Simulation summary

Compound  Space group  System  Functional  Remark  Result
c-Si  -  F–vacancy complex (F(i)–V(Si)), charge -1, spin 1, about C3v symmetry, nucleus: Si with 4 Si at 2.36 to 2.37 Å, 3.91 Å from the atom with the most spin, mean of 6 alike  r²SCAN on HSE06 geometries  -  spin-up minus spin-down electron count in the atom's Voronoi cell 0.027 electrons
elementary step SiH3SiHSiH3* → SiH3SiH* + SiH3* on Si-terminated IrSi(011) (b < a < c setting)  -  -  harmonic transition-state theory on RPBE//rev-vdW-DF2  an adsorbate has partly split  200 °C forward rate constant, log10(k/s⁻¹) 5.6; 300 °C forward rate constant, log10(k/s⁻¹) 6.7; 400 °C forward rate constant, log10(k/s⁻¹) 7.5
the reaction CHCHCO* → CCHCO* + H* on Ru(0001)  -  -  rev-vdW-DF2  -  C-H bond length in the transition state (breaking bond) 1.62 Å; rigid-slab imaginary frequency at the first-order saddle point, given as a positive number 821 cm⁻¹; net adsorbate charge at the transition state from Bader analysis -1.03 e; ZPE correction to Ea,fwd -0.12 eV
clean GaN(0001) surface with gallium adatoms in a (2×2) arrangement  -  reaction NH3(g) → NH2* + H* (dissociative adsorption; NH2 goes to the Ga rest atom and H to the Ga adatom) at an adatom and the nearest rest atom (bare Ga and bare Ga), 1.05 nm² slab cell  RPBE//r²SCAN+rVV10  r2SCAN+rVV10 missed its lab check on barriers  activation energy from the adsorbed state 1.20 eV; TS energy vs. separated reactants 0.17 eV; barrier for the reverse reaction 0.73 eV
non-crystalline HfSiO4  -  reaction Si-O + H2O → Si-OH + H-O of one molecule with one Si-O bond, for cleavage of one typical Si–O bond of length 1.61 Å, Si center bound to 4 O, departing O bound to 1 Si and 2 Hf, angles at O of 96° and 159° to the bond  rev-vdW-DF2 on r²SCAN+rVV10 geometries  barely checked against measurements; a learned potential made the glass; other bonds change too; probably about 0.2 eV too low, to judge by coupled cluster on molecules; the search is unsure in glasses with a metal; the attacked bond doesn't fully break  barrier height ΔE‡ relative to the infinitely separated molecule and glass 1.18 eV
wurtzite Ga0.75Sc0.25N doped with 8.33% B on the cation sites  -  zero stress, one Ga32Sc12B4N48 special quasirandom structure (SQS)  r2SCAN  not checked against measurements  kt^2 6.6 %
Ru/1H-MoSe2 free-standing monolayer with a four-Se vacancy cluster made of two adjacent empty columns (one Ru atom)  -  -  RPBE on r²SCAN+rVV10 geometries  not checked against measurements; a trap on the path costs more to leave; leaving the opening costs more  Eb for penetration through the sheet, from the landing site 0.72 eV
pristine Mo(110)  -  reaction [C4H9S]* + Mo(PhEt)2 → [C4H9S]Mo(PhEt)* + PhEt (Mo(PhEt)2 = bis(ethylbenzene)molybdenum) at a full inhibitor layer of butanethiol (bound by BuSH → C4H9S* + ½ H2; 5.9 per nm²), 1.54 nm² surface unit cell, gas-phase pressure of 10 Pa  transition-state theory on r²SCAN+rVV10  not checked against measurements; from a constrained structure, not a true saddle; its electronic state is in doubt; with estimated vibrations  log10 of the pre-exponential factor for the reaction from the adsorbed state in s⁻¹ at 250 °C 12.5; log10[k(250 °C)/s⁻¹] for the adsorbed precursor state reacting -63.6
reaction Hacac* → acac* + H* on Si-terminated MnP-type RhSi(011) (axes b < a < c)  -  Hacac: acetylacetone (enol), acac: acetylacetonate  r²SCAN+rVV10//rev-vdW-DF2  not checked against measurements  ΔEr (each adsorbed species calculated separately) -0.60 eV
Σ25 (710)[001] symmetric tilt grain boundary in bcc W  -  -  PBEsol + Landauer transport  the same calculation in r2SCAN missed its lab check  areal resistance 0.637 fΩ m²; average probability of electron reflection 38.0 %; Landauer conductance per unit area 0.5972 ×10¹⁵ S/m²
a free-standing (100) film of 12 cation layers cut from monoclinic (P21/c) ZrO2  -  bare  one-shot HSE06 on r²SCAN+rVV10 orbitals and geometries  not checked against measurements  surface energy per unit area (mean of both faces) 1.6 J/m2; ΔE vs. bulk monoclinic (P21/c) 234.1 meV per cation
dissociative electron attachment to gas-phase Nb(SH)2 forming SH⁻ and Nb(SH)  -  -  CCSD(T)//ωB97X-D3(BJ)  not checked against measurements  thermochemical onset at 0 K 1.53 eV
Ti(CH3NCH2)(N(CH3)2)2Cp adsorbed on Al-terminated γ-TiAl(110)  -  -  rev-vdW-DF2  -  minimum adsorbate–surface C–Al distance 2.12 Å; minimum adsorbate–surface N–Al distance 2.11 Å; largest Ti-C bond length inside the adsorbate 2.57 Å; largest Ti-N bond length inside the adsorbate 2.18 Å; largest C-N bond length inside the adsorbate 1.48 Å; longest C–C bond in the adsorbed species 1.42 Å
YAl3N4  Cm, monoclinic  Na substituting for Al, chemically ordered alloy, 2a site, 4 N neighbors, mean bond length 1.95 Å  r²SCAN with HSE06 band edges  -  no-phonon line energy for electron trapping by the defect in charge state -1 2.20 eV; relaxation energy for electron capture in charge state -1 0.56 eV; average vibrational quantum for electron capture by a centre of charge -1 66 meV; S (Huang–Rhys, lower bound) for e⁻ capture at q = -1 8.5; configuration-coordinate crossing-point barrier for electron capture by the -1 charge state 1.21 eV; FWHM at 300 K of the luminescence from electron capture by a centre of charge -1 0.49 eV
tetragonal (P42/nmc) ZrO2 co-doped with La on 12.5% and Ti on 6.25% of the cation sites, with compensating vacancies on 3.12% of the O sites  -  zero stress, one Zr26La4Ti2O62 special quasirandom structure (SQS)  HSE06 on r²SCAN+rVV10 geometries  not checked against measurements; the tetragonal cell is distorted, and is tetragonal only on average  calculated bandgap (counting any defect levels) 5.0 eV
self-supporting (101)-cut sheet of tetragonal anatase (I41/amd) TiO2 made up of 4 layers of cations  -  cell: 2×1, cell area: 39 Å², NH3 uptake: 2 per face per cell  r²SCAN+rVV10  -  E_ads per NH3 on the clean slab (negative if exothermic) -1.064 eV
CoSi2  Fm-3m, cubic  (110) slab, cubic fluorite, top and bottom both Co+Si terminated, layer spacing 1.88 Å at the cleavage plane, slab thickness 16.9 Å, 1×1 cell, relaxed, Si site at depth 0.10 Å relative to the top atom  r2SCAN  -  atomic displacement along the outward surface normal from the bulk-truncated position -0.08 Å; in-plane displacement from the bulk position 0.01 Å; q_Bader 0.37 e; nearest Si–Co separation 2.259 Å
pristine (001) facet of monoclinic-phase HfO2  -  ordered monolayer of the thiol C11H24S (R-SH → RS* + H*, R = undecyl, H* on a surface anion), 3.79 molecules/nm², 1 per cell  BEEF-vdW on rev-vdW-DF2 geometries  this kind of calculation missed its lab check; such changes were mostly too negative  work function shift relative to the uncoated surface, from the vacuum potential step in the absence of band bending -1.20 eV
Ir  Fm-3m, cubic  Cl interstitial at the 1/2⟨110⟩ edge dislocation, b = 1/2⟨110⟩, ξ ∥ ⟨112⟩, (111) glide plane, defect repeated periodically every 9.4 Å along the line  PBEsol  -  distance between Cl and its closest neighboring atom in the bulk 2.07 Å; Lowdin charge of Cl, bulk 0.57 e
InGaZnO4 in a low-density amorphous state at 5.24 g/cm³  -  O atom (bonded to 1 In, 1 Ga and 1 Zn; 3.87 Å from the defect) at interstitial H (charge +1; as a hydroxyl; nearest metals Ga at 2.3 Å, Zn at 2.5 Å, In at 2.6 Å, Ga at 2.8 Å and Zn at 3.4 Å)  LAK on r²SCAN geometries  such values missed their lab check; a learned potential made the glass; includes a lasting rearrangement of the glass  ¹⁷O quadrupolar coupling constant C_Q 4.67 MHz
amorphous indium gallium zinc oxide with an atomic ratio of In:Ga:Zn = 1:3:2  -  O atom (bonded to 3 Ga; 3.02 Å from the defect) at an O vacancy holding one H (charge -1; as H on metal; the missing O was bonded to 1 In, 1 Ga and 2 Zn; nearest metals Zn at 1.4 Å, Ga at 1.6 Å, Zn at 2.3 Å, In at 2.4 Å and Ga at 3.4 Å)  HSE06 on r²SCAN geometries  such values missed their lab check; a learned potential made the glass; it may ionize in a larger cell; metals trap two of the electrons, and in HSE06 such forms are almost never as stable as charge +1  ¹⁷O quadrupolar coupling constant C_Q 6.08 MHz
the gas-phase ion-pair formation e⁻ + BMe2F → BMeF⁺ + CH3⁻ + e⁻  -  -  CCSD(T)//ωB97X-D3(BJ)  not checked against measurements  thermochemical onset at 0 K 11.36 eV
aqueous cleavage of the Ti-N bond of Ti(OH)3-NHTi(OH)3 (a cluster model of the oxidised surface of a nitride of Ti) by oxalic acid  -  explicit solvation by 3 further H2O, 1 mol dm⁻³ etchant, mechanism in which the metal first coordinates the new ligand  r²SCAN-D4/SMD//B3LYP-D4  this method missed its lab check; rough, as its top isn't a saddle; the metal has fewer neighbors than in many solids, so may react far more easily than its film; the metal may hold too few waters; ωB97M-V's barriers on metals are below measured ones; forms with a further bridge, which can be much lower, were left out  Gibbs energy of activation at 25 °C taken as the largest increase from the reactants or any preceding minimum 64.5 kJ/mol; log10 of the pseudo-first-order Eyring rate constant per bond in s⁻¹ at 25 °C and 1 mol/L etchant 1.5
gas-phase reaction TeI2 + NH3 → TeI(NH2) + HI  -  -  transition-state theory on CCSD(T)//ωB97M-V  not checked against measurements; the saddle lies below the separated products; the barrier from the reactants' complex may be much higher  log10 of the pseudo-first-order rate constant in s⁻¹ at 100 Pa of co-reactant and 200 °C -5.8; log10 of the pseudo-first-order rate constant in s⁻¹ at 100 Pa of co-reactant and 300 °C -4.4; log10 of the pseudo-first-order rate constant in s⁻¹ at 100 Pa of co-reactant and 400 °C -3.4